Computed values

r2SCAN meta-GGA gives K10SrSi12 (I-43m) an electron DOS mass mde of 5.5 m₀, a Nc at 300 K of 3.2e+20 per cm³, an energy separation to the next conduction band of 0.00 eV, a mh* of 7.4 m₀, a mdh* of 12 m₀ and an effective DOS Nv (T = 300 K) of 1.1e+21 per cm³. r2SCAN meta-GGA predicts that BiO12Sr3V3 (C2/m) has an electron DOS mass mde of 3.3 m₀, a Nc at 300 K of 1.5e+20 per cm³, an energy separation to the next conduction band of 0.00 eV, a mh* of 3.2 m₀, a mdh* of 4.5 m₀ and an effective DOS Nv (T = 300 K) of 2.4e+20 per cm³. r2SCAN meta-GGA predicts that AgAsHfO5 (C2/c) has an electron DOS mass mde of 0.46 m₀, a Nc at 300 K of 7.8e+18 per cm³, an energy separation to the next conduction band of 1.47 eV, a mh* of 8.9 m₀, a mdh* of 8.4 m₀ and an effective DOS Nv (T = 300 K) of 6.1e+20 per cm³. r2SCAN meta-GGA gives magnesium oxide (R-3m) an electron DOS mass mde of 0.49 m₀, a Nc at 300 K of 8.7e+18 per cm³, an energy separation to the next conduction band of 0.56 eV, a mh* of 2.5 m₀, a mdh* of 6.7 m₀ and an effective DOS Nv (T = 300 K) of 4.3e+20 per cm³. r2SCAN+U predicts that Tutton salt Tl2Ni(SeO4)2·6H2O has an electron DOS mass mde of 0.77 m₀, a Nc at 300 K of 1.7e+19 per cm³, an energy offset of the next same-spin conduction band of 0.07 eV, a separation between the spin-up and spin-down conduction band minima of 0.04 eV, a mh* of 5.0 m₀ and a mdh* of 3.3 m₀. r2SCAN meta-GGA predicts that LiSr3AuO6 (R-3c) has an electron DOS mass mde of 7.5 m₀, a Nc at 300 K of 5.2e+20 per cm³, an energy separation to the next conduction band of 0.00 eV, a mh* of 3.1 m₀, a mdh* of 5.9 m₀ and an effective DOS Nv (T = 300 K) of 3.6e+20 per cm³. r2SCAN+rVV10 predicts that Ce2Cl2Pb (P-3m1) has an electron DOS mass mde of 3.9 m₀, a Nc at 300 K of 1.9e+20 per cm³, an energy offset of the next same-spin conduction band of 0.00 eV, a mh* of 1.6 m₀, a mdh* of 4.8 m₀ and an effective DOS Nv (T = 300 K) of 2.6e+20 per cm³. r2SCAN meta-GGA predicts that CuGa2LiSe4 (I-42m) has an electron DOS mass mde of 0.16 m₀, a Nc at 300 K of 1.6e+18 per cm³, an energy separation to the next conduction band of 1.37 eV, a mh* of 0.89 m₀, a mdh* of 2.2 m₀ and an effective DOS Nv (T = 300 K) of 8.3e+19 per cm³. r2SCAN+U predicts that Sr6AlMo3O14 (C2) has an electron DOS mass mde of 6.0 m₀, a Nc at 300 K of 3.7e+20 per cm³, an energy offset of the next same-spin conduction band of 0.03 eV, a mh* of 4.3 m₀, a mdh* of 5.5 m₀ and an effective DOS Nv (T = 300 K) of 3.2e+20 per cm³. r2SCAN+U predicts that Br8Ga2SrU (P2/m) has an electron DOS mass mde of 9.4 m₀, a Nc at 300 K of 7.3e+20 per cm³, an energy offset of the next same-spin conduction band of 0.12 eV, a separation between the spin-up and spin-down conduction band minima of 0.98 eV, a mh* of 2.9 m₀ and a mdh* of 3.1 m₀. r2SCAN meta-GGA predicts that silver metagermanate (P212121) has an electron DOS mass mde of 0.57 m₀, a Nc at 300 K of 1.1e+19 per cm³, an energy separation to the next conduction band of 1.77 eV, a mh* of 1.7 m₀, a mdh* of 2.5 m₀ and an effective DOS Nv (T = 300 K) of 9.8e+19 per cm³. r2SCAN+U predicts that BaKO4U (I4mm) has an electron DOS mass mde of 5.4 m₀, a Nc at 300 K of 3.2e+20 per cm³, an energy offset of the next same-spin conduction band of 0.00 eV, a mdh* of 33 m₀, an effective DOS Nv (T = 300 K) of 4.7e+21 per cm³ and a spacing between the uppermost valence band and the next one of like spin of 1.19 eV. r2SCAN+rVV10 predicts that C14H16ClNO2 (P21) has an electron DOS mass mde of 7.9 m₀, a Nc at 300 K of 5.6e+20 per cm³, an energy separation to the next conduction band of 0.00 eV, a mh* of 12 m₀, a mdh* of 11 m₀ and an effective DOS Nv (T = 300 K) of 9.8e+20 per cm³. r2SCAN+rVV10 gives Ba2Bi2SeSr2 (I4/mmm) an electron DOS mass mde of 0.36 m₀, a Nc at 300 K of 5.4e+18 per cm³, an energy separation to the next conduction band of 0.33 eV, a mh* of 0.53 m₀, a mdh* of 1.4 m₀ and an effective DOS Nv (T = 300 K) of 4.2e+19 per cm³. r2SCAN meta-GGA predicts that Cd2O6TeTl2 (C2/m) has an electron DOS mass mde of 0.27 m₀, a Nc at 300 K of 3.5e+18 per cm³, an energy separation to the next conduction band of 1.62 eV, a mh* of 0.84 m₀, a mdh* of 1.7 m₀ and an effective DOS Nv (T = 300 K) of 5.6e+19 per cm³. r2SCAN+rVV10 predicts that CuI2Br4 (P1) has an electron DOS mass mde of 2.6 m₀, a Nc at 300 K of 1.1e+20 per cm³, an energy offset of the next same-spin conduction band of 0.59 eV, a mh* of 0.45 m₀, a mdh* of 1.4 m₀ and an effective DOS Nv (T = 300 K) of 4e+19 per cm³. r2SCAN meta-GGA gives MoN2OSr (Pmc21) an electron DOS mass mde of 1.3 m₀, a Nc at 300 K of 3.6e+19 per cm³, an energy separation to the next conduction band of 0.74 eV, a mh* of 1.3 m₀, a mdh* of 3.4 m₀ and an effective DOS Nv (T = 300 K) of 1.6e+20 per cm³. r2SCAN meta-GGA predicts that RbLiZnH4 (P21/m) has an electron DOS mass mde of 1.7 m₀, a Nc at 300 K of 5.4e+19 per cm³, an energy separation to the next conduction band of 0.16 eV, a mh* of 3.9 m₀, a mdh* of 6.5 m₀ and an effective DOS Nv (T = 300 K) of 4.2e+20 per cm³. r2SCAN+U predicts that Cl6Rb3U (P21/c) has an electron DOS mass mde of 0.46 m₀, a Nc at 300 K of 7.7e+18 per cm³, an energy offset of the next same-spin conduction band of 0.10 eV, a separation between the spin-up and spin-down conduction band minima of 0.06 eV, a mdh* of 37 m₀ and an effective DOS Nv (T = 300 K) of 5.6e+21 per cm³. r2SCAN+rVV10 gives Nb4H3S8 (P-6m2) an electron DOS mass mde of 3.6 m₀, a Nc at 300 K of 1.7e+20 per cm³, an energy offset of the next same-spin conduction band of 0.08 eV, a mh* of 4.9 m₀, a mdh* of 5.2 m₀ and an effective DOS Nv (T = 300 K) of 2.9e+20 per cm³. r2SCAN+rVV10 gives Ag2Cl6KPu (R-3) an electron DOS mass mde of 17 m₀, a Nc at 300 K of 1.8e+21 per cm³, an energy offset of the next same-spin conduction band of 0.00 eV, a separation between the spin-up and spin-down conduction band minima of 1.46 eV, a mdh* of 22 m₀ and an effective DOS Nv (T = 300 K) of 2.6e+21 per cm³. r2SCAN meta-GGA gives Tl2InPu3O12 (C2) an electron DOS mass mde of 1.6 m₀, a Nc at 300 K of 5e+19 per cm³, an energy offset of the next same-spin conduction band of 0.03 eV, a separation between the spin-up and spin-down conduction band minima of 0.46 eV, a mh* of 6.3 m₀ and a mdh* of 5.3 m₀. r2SCAN meta-GGA predicts that LaNaO12Sr2Ti4 (P-42m) has an electron DOS mass mde of 1.5 m₀, a Nc at 300 K of 4.6e+19 per cm³, an energy separation to the next conduction band of 0.00 eV, a mh* of 2.1 m₀, a mdh* of 2.3 m₀ and an effective DOS Nv (T = 300 K) of 8.5e+19 per cm³. r2SCAN+U predicts that orthoferrite YbFeO3 (Pnma) has an electron DOS mass mde of 35 m₀, a Nc at 300 K of 5.2e+21 per cm³, an energy offset of the next same-spin conduction band of 0.00 eV, a mh* of 4.3 m₀, a mdh* of 6.9 m₀ and an effective DOS Nv (T = 300 K) of 4.5e+20 per cm³.